Crystal; Symmetry; Functional; ΔEf [eV atom⁻¹]
InGaTe3; C2/m; DFT-PBEsol; -0.15
lithium scandium tetrafluoride; R-3m; DFT-PBE; -3.49
Hf3ZrO8; Pmm2; DFT-PBE; -3.49
PbBi2TiO6; R3; MACE-MPA-0+D3(BJ) (machine-learned potential); -1.90